Relaxed structures from a DFT study of W on Ga's site near the interface of amorphous Al2O3 on amorphous InGaZnO4

They can include metastable forms and reference structures, such as a clean host or a free molecule. Learned potentials proposed many of the starting structures, and made any amorphous part.

A periodic cell (Al52Ga19In20O158WZn20, charge +3), relaxed in HSE06:
270
Lattice="11 0 0 0 11 0 0 0 25.6374" pbc="T T T"
O 9.701 5.09 0.013
W 8.815 3.506 0.08
O 10.199 2.357 0.172
O 7.552 9.247 0.172
O 0.3 9.915 0.22
In 2.835 3.97 0.387
Zn 3.435 0.615 0.682
O 5.844 7.12 0.682
Zn 6.362 10.549 0.77
In 3.71 7.522 1.027
O 5.709 3.146 1.136
Ga 5.825 5.246 1.117
In 0.23 6.081 1.145
O 1.509 7.705 1.075
In 9.38 8.923 1.066
O 3.948 5.4 1.309
O 3.349 9.816 1.504
O 2.861 2.268 1.707
O 0.33 0.832 1.786
O 8.428 3.616 1.788
Zn 1.489 9.64 1.808
O 5.473 0.264 2.247
Zn 0.783 2.582 2.233
O 0.802 4.448 2.278
Ga 5.983 2.005 2.498
O 9.743 7.217 2.476
O 8.902 10.228 2.637
O 6.492 5.546 2.908
O 4.398 7.713 3.05
Ga 10.393 0.112 3.208
Zn 8.466 5.848 3.296
O 7.458 1.666 3.475
O 0.497 9.585 3.501
In 4.316 9.849 3.464
Ga 3.092 1.991 3.563
O 1.253 6.677 3.637
Zn 8.902 2.817 3.686
O 4.825 2.584 3.881
Ga 10.854 7.822 3.906
Ga 1.424 4.846 3.996
O 2.957 0.296 4.146
Zn 5.144 4.627 4.058
O 1.635 2.898 4.199
Zn 3.047 7.038 4.283
In 6.088 7.345 4.332
O 10.19 1.458 4.409
O 9.379 4.488 4.389
O 6.142 9.393 4.367
In 7.61 10.801 4.39
O 3.304 5.061 4.57
Zn 1.684 10.06 5.036
O 7.954 6.854 5.071
O 3.099 8.767 5.133
O 6.342 4.06 5.518
Ga 5.688 2.347 5.649
Zn 0.154 2.792 5.652
O 10.674 7.954 5.676
O 8.969 10.127 5.799
O 0.905 4.835 5.85
O 6.668 0.884 5.987
In 8.323 4.939 6.09
O 5.094 6.751 6.112
In 2.796 4.047 6.442
O 4.077 2.292 6.548
Zn 0.344 6.461 6.744
In 8.803 8.2 6.712
O 0.998 10.649 6.75
In 3.978 8.261 6.964
In 9.96 0.427 7.073
Zn 2.753 0.855 7.111
O 9.716 2.546 7.084
O 1.487 2.505 7.154
O 4.237 10.35 7.338
O 9.475 6.216 7.423
Zn 5.672 5.42 7.488
O 1.849 7.578 7.582
In 6.421 10.792 7.75
O 7.054 8.756 7.789
O 7.42 4.445 7.883
Ga 0.941 9.178 7.901
O 4.029 4.462 8.019
O 10.206 8.886 8.444
O 8.388 0.378 8.465
O 6.031 1.877 8.604
In 8.045 2.556 8.574
Ga 4.37 2.689 8.59
In 0.245 3.034 8.788
O 3.314 1.139 9.081
Zn 8.588 5.515 9.09
O 4.238 8.275 9.058
O 10.916 0.964 9.216
Ga 3.903 10.164 9.237
O 5.927 6.1 9.352
O 2.003 9.707 9.357
Zn 2.29 7.51 9.58
O 9.48 3.805 9.654
In 6.339 8.14 9.674
O 5.692 10.38 9.85
Zn 1.616 0.502 10.005
O 1.652 3.9 10.002
Ga 10.009 7.943 10.074
O 8.34 7.095 10.222
In 9.36 0.221 10.437
O 4.495 3.402 10.404
Ga 4.719 5.263 10.43
O 0.486 6.92 10.364
Zn 6.028 1.302 10.555
O 7.925 1.76 10.653
O 3.212 6.365 10.801
Ga 2.828 3.019 11.2
O 9.739 9.367 11.252
O 2.097 1.402 11.598
In 1.173 5.332 11.614
In 9.147 3.036 11.731
O 3.412 9.344 11.809
Zn 7.522 6.377 12
Ga 4.228 7.498 11.994
O 5.915 8.447 11.983
O 5.42 5.911 12.084
O 10.091 1.013 12.305
O 5.206 1.207 12.264
O 10.982 3.634 12.297
Zn 5.01 10.314 12.393
O 8.118 4.648 12.463
O 2.777 4.201 12.576
Ga 0.84 1.245 12.904
Ga 9.789 8.973 13.064
O 8.302 7.81 13.253
Ga 2.271 9.121 13.267
O 0.518 8.301 13.378
Zn 4.33 4.847 13.451
O 3.221 7.373 13.496
O 0.483 5.63 13.601
Ga 5.971 2.006 13.684
O 7.842 2.19 13.746
Ga 6.679 8.463 13.803
O 1.475 10.758 13.802
O 5.877 3.805 14.016
Al 0.013 3.998 14.086
Al 7.713 4.096 14.085
O 6.25 10.212 14.088
O 0.604 2.291 14.371
O 9.498 10.064 14.523
Al 0.606 7.005 14.596
In 9.321 1.166 14.857
O 9.377 3.833 14.875
O 7.423 5.604 15.071
O 3.043 9.261 15.075
O 5.711 7.628 15.236
O 4.085 5.71 15.331
Al 3.581 7.532 15.301
O 5.334 1.472 15.375
Al 1.854 10.465 15.547
O 10.171 7.304 15.561
O 1.925 6.779 15.694
Al 6.188 10.957 15.687
O 3.016 3.39 15.757
Al 5.777 5.741 15.834
O 0.647 4.254 15.926
Al 2.398 5.051 16.024
Al 8.627 6.543 16.018
Al 9.785 9.042 15.975
Al 1.341 2.509 16.06
O 7.824 0.369 16.252
O 2.171 0.986 16.274
O 8.155 8.303 16.317
O 0.404 9.721 16.344
Al 4.563 2.785 16.366
O 10.476 1.93 16.592
Al 9.783 3.643 16.679
O 5.695 4.14 16.777
O 5.521 9.784 16.809
Al 6.491 8.248 16.925
O 8.953 5.227 17.195
O 3.909 7.703 17.238
O 8.059 2.892 17.261
O 6.641 6.412 17.376
Al 7.253 4.414 17.587
O 2.68 10.177 17.728
Al 7.868 1.233 17.795
O 2.368 5.259 17.795
Al 4.149 9.344 17.814
O 4.228 1.927 17.864
O 1.523 2.611 18.017
Al 2.575 1.05 18.105
Al 0.934 9.618 18.054
Al 2.69 6.907 18.27
O 10.37 3.65 18.494
O 1.284 7.929 18.483
Al 10.861 1.851 18.591
O 10.165 9.169 18.584
O 6.453 0.595 18.674
Al 1.207 4.284 18.744
O 6.742 8.517 18.707
O 0.826 0.259 18.809
O 9.279 0.929 18.801
Al 7.226 6.819 19.129
O 7.449 4.77 19.316
Al 9.44 5.068 19.27
O 8.981 6.845 19.272
Al 10.676 7.536 19.317
Al 5.019 1.525 19.4
O 0.229 5.723 19.464
O 4.551 9.39 19.599
Al 9.472 10.397 19.646
O 3.554 6.752 19.813
Al 6.37 9.996 19.764
O 3.31 0.901 19.874
O 2.177 4.135 20.263
O 0.483 2.015 20.423
O 5.86 2.846 20.379
O 6.005 6.438 20.369
O 7.979 10.207 20.485
Al 0.973 0.281 20.687
Al 6.117 4.673 20.732
Al 4.869 7.812 20.651
O 2.042 9.797 20.825
O 5.518 0.347 20.906
O 9.58 4.729 21.01
Al 3.036 5.513 20.957
O 0.029 7.704 21.022
Al 3.717 10.479 20.954
O 10.424 10.497 21.07
Al 1.419 3.051 21.445
O 6.206 8.808 21.435
Al 0.122 5.851 21.495
Al 6.476 1.683 21.631
O 4.443 4.68 21.694
Al 1.647 8.231 21.726
O 1.879 6.407 21.896
O 3.674 8.284 21.95
O 8.175 2.076 22.046
Al 8.689 3.799 22.136
Al 7.639 9.55 22.077
O 7.118 4.672 22.268
O 1.01 0.504 22.512
O 2.754 2.477 22.506
O 0.642 4.196 22.452
Al 4.224 3.354 22.842
Al 10.659 10.233 22.807
O 3.788 10.944 22.827
O 9.113 9.063 22.919
O 7.088 0.002 23.092
O 5.61 2.242 23.075
O 10.348 6.188 23.123
O 0.828 8.906 23.282
Al 2.409 0.944 23.352
Al 8.41 1.181 23.611
Al 4.213 7.986 23.573
O 9.388 3.663 23.734
Al 6.749 5.65 23.699
Al 9.47 7.528 23.732
Al 5.345 10.89 23.682
O 5.35 6.674 23.76
Al 10.904 4.721 23.957
O 9.921 0.393 24.088
O 7.81 7.032 24.103
O 5.395 9.192 24.261
O 4.259 3.558 24.592
O 2.901 8.023 24.717
O 1.886 1.037 25.03
O 7.632 2.064 24.973
Al 5.801 2.619 25.008
Al 6.548 7.981 24.971
Al 1.113 8.431 24.997
O 6.922 4.548 25.137
O 5.2 0.809 25.219
O 1.194 4.874 25.188
O 10.354 7.691 25.273
Al 0.15 0.715 25.539

A periodic cell (Al52Ga19In20O158WZn20, charge +2, net moment 1 μB), relaxed in HSE06:
270
Lattice="11 0 0 0 11 0 0 0 25.6374" pbc="T T T"
O 7.594 9.363 0.105
O 0.215 9.832 0.208
W 8.203 3.632 0.417
In 2.694 3.994 0.505
Zn 3.48 0.516 0.673
O 5.727 7.408 0.696
Zn 6.449 10.65 0.777
O 6.255 3.035 1.118
Ga 5.761 5.583 1.067
In 0.009 6.077 1.135
In 3.577 7.599 1.081
O 1.407 7.659 1.074
In 9.376 8.985 1.056
O 8.994 5.202 1.182
O 3.924 5.455 1.249
O 3.051 2.228 1.611
O 3.3 9.767 1.587
O 0.332 0.823 1.726
O 9.032 2.639 1.674
Zn 0.156 2.735 1.704
Zn 1.423 9.617 1.799
O 5.479 0.25 2.241
O 0.9 4.412 2.19
O 9.732 7.428 2.5
Ga 5.946 1.974 2.565
O 8.835 10.352 2.635
O 6.428 5.589 2.84
Zn 8.476 5.835 3.062
O 4.357 7.696 3.099
Ga 10.391 0.166 3.16
Ga 2.958 1.986 3.437
O 0.472 9.629 3.513
In 4.293 9.845 3.508
Zn 8.902 2.748 3.72
O 1.168 6.647 3.663
O 7.276 1.79 3.777
O 4.727 2.619 3.818
Ga 10.832 7.873 3.943
Zn 5.082 4.644 3.993
Ga 1.387 4.806 3.976
O 2.935 0.315 4.135
O 1.713 2.942 4.338
O 9.3 4.495 4.271
Zn 2.967 7.056 4.305
In 6.085 7.353 4.332
O 6.133 9.41 4.375
O 10.176 1.419 4.455
O 3.272 5.112 4.547
In 7.618 10.813 4.452
O 7.973 6.893 5.01
Zn 1.656 10.106 5.038
O 3.055 8.783 5.164
Ga 5.732 2.332 5.545
O 6.275 4.103 5.474
Zn 0.179 2.718 5.665
O 10.711 7.996 5.726
O 0.862 4.803 5.855
O 8.956 10.113 5.856
In 8.278 4.986 5.983
O 6.668 0.874 6.074
O 5.122 6.772 6.125
In 2.793 3.96 6.34
O 4.137 2.251 6.531
Zn 0.344 6.435 6.719
In 8.796 8.187 6.715
O 0.996 10.64 6.785
In 3.972 8.242 6.974
In 9.963 0.377 7.149
Zn 2.797 0.833 7.098
O 9.748 2.489 7.119
O 1.51 2.459 7.184
Zn 5.654 5.361 7.434
O 9.449 6.217 7.379
O 4.246 10.323 7.362
O 1.855 7.547 7.601
O 7.437 4.421 7.8
O 7.063 8.756 7.817
In 6.423 10.788 7.809
Ga 0.943 9.142 7.894
O 3.998 4.437 7.957
O 8.389 0.363 8.54
Ga 4.377 2.681 8.538
O 10.212 8.891 8.479
In 8.057 2.55 8.556
O 6.047 1.887 8.655
In 0.247 3.034 8.781
Zn 8.557 5.523 9.033
O 3.332 1.127 9.081
O 4.252 8.257 9.076
O 10.899 0.98 9.305
O 5.946 6.054 9.322
Ga 3.906 10.146 9.257
O 2.008 9.688 9.36
O 9.465 3.825 9.637
Zn 2.289 7.505 9.59
In 6.342 8.102 9.666
O 5.68 10.38 9.907
Zn 1.629 0.493 9.981
O 1.627 3.93 10.005
Ga 10.007 7.966 10.114
O 8.346 7.09 10.222
O 4.482 3.402 10.373
Ga 4.724 5.254 10.413
O 0.489 6.952 10.413
In 9.354 0.236 10.528
Zn 6.017 1.359 10.573
O 7.939 1.778 10.7
O 3.22 6.36 10.802
Ga 2.816 3.035 11.167
O 9.743 9.376 11.327
O 2.078 1.422 11.571
In 1.186 5.357 11.633
In 9.152 3.098 11.711
O 3.443 9.319 11.809
Zn 7.525 6.391 11.997
Ga 4.245 7.482 11.997
O 5.949 8.415 11.99
O 5.424 5.895 12.071
O 5.201 1.213 12.276
O 10.971 3.681 12.3
Zn 5.065 10.303 12.331
O 10.078 1.029 12.467
O 8.103 4.665 12.477
O 2.785 4.203 12.559
Ga 0.879 1.268 12.923
Ga 9.813 8.956 13.149
O 8.328 7.786 13.291
Ga 2.305 9.105 13.27
O 0.553 8.301 13.429
Zn 4.32 4.853 13.452
O 3.241 7.353 13.508
O 0.534 5.649 13.648
Ga 5.955 2.024 13.692
O 7.816 2.21 13.772
Ga 6.704 8.456 13.814
O 1.545 10.771 13.778
O 5.869 3.825 14.038
Al 0.054 4.015 14.095
Al 7.726 4.091 14.096
O 6.275 10.207 14.069
O 0.77 2.378 14.345
O 9.526 10.017 14.625
Al 0.638 7.018 14.664
In 9.311 1.118 14.79
O 9.412 3.834 14.86
O 7.452 5.597 15.085
O 3.105 9.262 15.069
O 5.718 7.615 15.233
O 4.101 5.708 15.348
Al 3.618 7.528 15.315
O 5.323 1.463 15.374
Al 1.933 10.496 15.506
O 10.219 7.309 15.658
Al 6.189 10.949 15.668
O 3.048 3.404 15.78
Al 5.798 5.724 15.826
O 1.964 6.786 15.756
O 0.668 4.264 15.974
Al 8.65 6.549 16.025
Al 1.385 2.519 16.056
Al 2.428 5.051 16.072
O 7.818 0.376 16.22
Al 9.835 9.049 16.151
O 2.238 1.003 16.272
O 8.157 8.286 16.327
O 0.521 9.72 16.291
Al 4.592 2.792 16.369
O 10.506 1.904 16.525
Al 9.809 3.618 16.656
O 5.723 4.135 16.771
O 5.538 9.772 16.791
Al 6.495 8.229 16.919
O 8.968 5.217 17.199
O 8.074 2.893 17.255
O 3.941 7.689 17.286
O 6.637 6.4 17.376
Al 7.264 4.415 17.588
O 2.773 10.223 17.744
Al 7.874 1.228 17.758
Al 4.201 9.331 17.838
O 4.288 1.982 17.893
O 2.433 5.214 17.856
O 1.546 2.596 18.031
Al 1.046 9.644 17.978
Al 2.651 1.089 18.103
Al 2.701 6.887 18.298
O 10.127 9.161 18.337
O 10.376 3.603 18.458
O 1.335 7.981 18.452
O 6.468 0.59 18.641
Al 10.872 1.816 18.564
O 9.289 0.881 18.739
Al 1.164 4.279 18.742
O 6.691 8.507 18.705
O 0.834 0.213 18.78
Al 7.2 6.815 19.133
Al 9.443 5.086 19.161
O 0.186 5.796 19.191
Al 10.677 7.547 19.15
O 7.468 4.814 19.308
O 8.959 6.891 19.254
Al 5.101 1.569 19.43
O 4.547 9.393 19.639
Al 9.479 10.337 19.551
Al 6.367 10.008 19.762
O 3.36 0.955 19.866
O 3.462 6.714 19.898
O 0.423 1.922 20.374
O 5.96 2.896 20.409
O 1.873 4.154 20.434
O 5.975 6.432 20.389
O 8.003 10.131 20.424
Al 0.944 0.219 20.65
Al 4.826 7.787 20.706
Al 6.221 4.684 20.792
O 2.076 9.797 20.813
O 5.615 0.423 20.893
O 9.73 4.704 20.86
O 0.049 7.761 20.868
Al 3.729 10.538 20.895
Al 2.921 5.464 21.043
O 10.418 10.394 20.999
Al 10.924 6.024 21.395
Al 1.129 2.958 21.549
O 6.164 8.836 21.453
Al 6.609 1.788 21.697
O 4.361 4.636 21.75
Al 1.644 8.211 21.704
O 1.664 6.296 21.96
O 3.575 8.163 21.983
Al 7.635 9.563 22.045
O 8.278 2.327 22.249
O 7.245 4.795 22.311
Al 9.073 4.164 22.42
O 0.968 0.468 22.47
O 2.569 2.526 22.615
O 10.957 3.55 22.707
O 3.814 10.963 22.704
Al 10.609 10.189 22.775
Al 4.109 3.333 22.92
O 9.898 6.031 22.858
O 9.082 9.026 22.895
O 7.133 0.085 23.004
O 5.53 2.233 23.067
O 0.766 8.839 23.238
Al 2.4 0.854 23.298
Al 4.154 8.019 23.609
Al 5.365 10.938 23.579
Al 8.45 1.241 23.652
Al 6.67 5.745 23.677
Al 9.377 7.439 23.685
O 5.234 6.683 23.754
O 9.923 0.369 24.089
O 7.708 7.107 24.153
O 5.382 9.246 24.159
Al 10.993 3.84 24.403
O 9.183 4.053 24.435
O 4.157 3.426 24.704
O 2.843 8.081 24.741
O 7.538 2.064 24.927
O 2.059 0.554 24.96
Al 5.718 2.496 24.985
Al 6.526 8.136 24.97
Al 1.041 8.359 24.976
O 5.201 0.743 25.185
O 6.644 4.755 25.185
O 1.07 4.969 25.2
O 10.303 7.562 25.203
O 0.231 2.437 25.387
Al 0.314 0.646 25.457

A periodic cell (Al52Ga19In20O158WZn20, charge +1), relaxed in HSE06:
270
Lattice="11 0 0 0 11 0 0 0 25.6374" pbc="T T T"
O 7.676 9.477 0.139
O 0.342 9.989 0.235
W 7.989 3.922 0.399
In 2.858 4.085 0.365
O 9.237 5.183 0.386
Zn 6.828 0.162 0.533
Zn 3.554 0.651 0.599
O 5.856 7.331 0.68
O 6.041 3.068 1.016
In 3.712 7.605 1.03
O 1.507 7.775 1.103
In 9.461 9.156 1.088
In 0.1 6.219 1.188
O 4.099 5.466 1.294
Ga 6.014 5.568 1.312
Zn 10.995 2.991 1.518
O 3.4 9.879 1.467
O 3.038 2.347 1.565
O 0.194 1.083 1.655
O 8.713 3.03 1.785
Zn 1.549 9.701 1.801
O 5.732 0.323 2.152
O 0.514 4.556 2.389
Ga 5.941 2.083 2.531
O 9.705 7.461 2.551
O 8.885 10.48 2.659
Ga 10.44 0.335 3.131
O 4.376 7.842 3.063
O 6.448 5.807 3.158
In 4.427 9.996 3.323
Ga 2.955 2.108 3.379
Zn 8.46 6.12 3.404
O 0.503 9.76 3.474
O 1.181 6.769 3.663
O 4.719 2.721 3.808
Zn 8.859 2.89 3.77
O 7.201 1.95 3.865
O 2.976 0.384 3.976
Ga 1.321 4.911 4.018
Ga 10.868 8.007 3.959
Zn 5.054 4.744 4.123
Zn 2.98 7.178 4.251
O 1.753 3.037 4.362
O 9.23 4.625 4.39
O 6.135 9.546 4.416
In 7.64 10.934 4.442
O 10.145 1.541 4.458
In 6.026 7.508 4.469
O 3.23 5.231 4.572
Zn 1.759 10.224 4.99
O 7.93 7.021 5.192
O 3.073 8.855 5.181
Ga 5.746 2.367 5.524
O 6.214 4.166 5.616
Zn 0.159 2.807 5.66
O 10.705 8.059 5.742
O 8.963 10.18 5.848
O 0.826 4.854 5.877
O 6.697 0.935 6.113
In 8.232 5.053 6.114
O 5.083 6.831 6.201
In 2.784 3.979 6.308
O 4.13 2.265 6.52
Zn 0.32 6.485 6.742
O 1.007 10.692 6.743
In 8.802 8.273 6.771
In 3.902 8.292 7.004
In 9.962 0.45 7.125
Zn 2.777 0.877 7.122
O 9.727 2.554 7.128
O 1.487 2.496 7.17
O 4.232 10.372 7.39
Zn 5.607 5.378 7.471
O 9.46 6.273 7.456
O 1.827 7.586 7.616
In 6.401 10.829 7.821
O 7.419 4.46 7.913
O 7.057 8.812 7.87
Ga 0.928 9.194 7.852
O 3.946 4.45 7.963
O 8.39 0.392 8.532
Ga 4.361 2.705 8.528
O 10.207 8.934 8.473
In 8.042 2.565 8.578
O 6.028 1.907 8.669
In 0.246 3.06 8.781
O 3.298 1.172 9.102
Zn 8.595 5.526 9.102
O 4.212 8.304 9.106
O 10.89 1 9.28
O 5.878 6.093 9.343
O 1.978 9.723 9.344
Ga 3.883 10.192 9.274
Zn 2.257 7.558 9.614
O 9.475 3.818 9.663
In 6.303 8.124 9.687
O 5.643 10.424 9.944
Zn 1.595 0.509 10
O 1.641 3.898 10.019
Ga 9.996 7.963 10.081
O 8.329 7.104 10.234
O 4.484 3.403 10.374
Ga 4.684 5.258 10.433
O 0.468 6.942 10.402
In 9.349 0.242 10.505
Zn 5.991 1.401 10.593
O 7.924 1.772 10.71
O 3.182 6.373 10.809
Ga 2.826 2.989 11.178
O 9.754 9.379 11.285
O 2.084 1.378 11.608
In 1.204 5.341 11.623
In 9.158 3.069 11.727
O 3.397 9.326 11.836
Zn 7.494 6.363 11.994
Ga 4.212 7.488 12.006
O 5.908 8.425 11.974
O 5.402 5.902 12.08
O 5.168 1.225 12.292
O 10.958 3.701 12.289
Zn 5.037 10.311 12.313
O 10.093 1.028 12.446
O 2.812 4.186 12.539
O 8.076 4.634 12.455
Ga 0.888 1.213 12.968
Ga 9.802 8.911 13.08
O 8.293 7.781 13.236
Ga 2.282 9.102 13.312
O 0.534 8.261 13.412
Zn 4.327 4.831 13.457
O 3.224 7.341 13.519
Ga 5.943 2.003 13.715
O 0.61 5.603 13.656
O 7.808 2.18 13.769
Ga 6.678 8.445 13.797
O 1.486 10.727 13.872
O 5.872 3.803 14.039
Al 0.057 3.994 14.086
Al 7.724 4.071 14.085
O 6.248 10.195 14.062
O 0.831 2.401 14.32
O 9.505 9.992 14.531
Al 0.64 6.979 14.652
In 9.28 1.089 14.803
O 9.415 3.819 14.837
O 7.436 5.578 15.052
O 3.069 9.219 15.097
O 5.716 7.593 15.217
O 4.104 5.676 15.334
Al 3.613 7.492 15.322
O 5.327 1.439 15.396
O 10.174 7.247 15.572
Al 1.894 10.417 15.629
Al 6.173 10.913 15.676
O 3.043 3.367 15.78
Al 5.8 5.683 15.831
O 1.953 6.756 15.76
O 0.657 4.231 16.02
Al 8.621 6.492 16.044
Al 9.795 8.988 15.991
Al 1.367 2.486 16.055
Al 2.435 5.021 16.056
O 7.822 0.286 16.214
O 2.2 0.971 16.287
O 8.161 8.261 16.307
Al 4.57 2.749 16.403
O 0.414 9.66 16.365
O 10.487 1.863 16.46
Al 9.792 3.566 16.658
O 5.716 4.097 16.788
O 5.502 9.729 16.775
Al 6.493 8.207 16.907
O 8.057 2.794 17.194
O 8.93 5.142 17.175
O 6.669 6.378 17.347
O 3.942 7.638 17.256
Al 7.283 4.315 17.584
O 2.68 10.133 17.668
Al 7.88 1.143 17.761
O 2.5 5.178 17.822
Al 4.146 9.288 17.802
O 4.239 1.902 17.897
O 1.502 2.564 18.033
Al 2.587 1.018 18.12
Al 0.943 9.559 18.078
Al 2.702 6.851 18.285
O 10.294 3.504 18.495
O 1.351 7.922 18.541
O 6.461 0.506 18.607
Al 10.864 1.783 18.643
Al 1.144 4.288 18.627
O 10.182 9.071 18.597
O 9.3 0.816 18.747
O 6.757 8.481 18.671
O 0.837 0.197 18.816
O 0.11 5.727 18.882
Al 7.212 6.783 19.116
Al 9.463 5.038 19.225
O 7.492 4.679 19.299
O 8.938 6.805 19.346
Al 10.695 7.415 19.296
Al 5.062 1.444 19.416
O 4.538 9.295 19.57
Al 9.469 10.303 19.642
Al 6.369 9.923 19.745
O 3.303 0.813 19.848
O 3.455 6.723 19.884
O 5.92 6.334 20.239
O 1.891 4.238 20.303
O 0.439 1.918 20.446
O 5.948 2.728 20.365
O 7.974 10.165 20.471
Al 6.116 4.561 20.645
Al 0.962 0.188 20.701
Al 4.849 7.729 20.651
O 5.515 0.262 20.82
O 2.018 9.71 20.807
Al 3.715 10.379 20.914
O 9.798 4.712 20.993
Al 2.973 5.462 21.001
O 0.116 7.415 21.022
O 10.421 10.372 21.074
O 6.241 8.689 21.371
Al 1.333 2.999 21.451
O 4.399 4.543 21.553
Al 6.577 1.509 21.696
Al 1.666 8.147 21.75
Al 0.162 5.733 21.873
O 3.663 8.285 21.934
O 8.234 2.141 22.052
Al 8.728 3.899 22.114
O 7.194 4.808 22.091
O 1.933 6.316 22.125
Al 7.614 9.534 22.08
O 2.746 2.381 22.371
O 1.006 0.427 22.509
O 0.662 4.041 22.651
O 3.822 10.866 22.734
Al 4.184 3.287 22.771
Al 10.606 10.207 22.844
O 6.966 0.005 22.917
O 5.614 2.274 22.989
O 9.079 8.994 22.959
Al 2.464 0.854 23.264
O 0.777 8.839 23.278
O 10.223 5.969 23.366
Al 6.617 5.713 23.508
O 5.096 6.456 23.553
Al 4.193 7.91 23.557
Al 5.344 10.78 23.626
Al 8.791 1.754 23.759
O 9.275 3.528 23.788
Al 9.413 7.434 23.813
O 9.978 0.471 24.103
O 7.676 7.046 24.128
O 5.44 9.089 24.172
Al 10.945 4.19 24.251
O 4.127 3.42 24.538
O 6.72 4.325 24.633
O 2.903 8.071 24.724
Al 5.759 2.575 24.832
O 2.091 0.772 24.944
Al 1.115 8.46 25.01
O 5.205 0.784 25.093
O 7.609 1.947 25.111
Al 6.679 8.204 25.079
O 0.144 2.657 25.26
O 1.133 5.069 25.343
O 10.308 7.739 25.338
Al 0.348 0.849 25.419
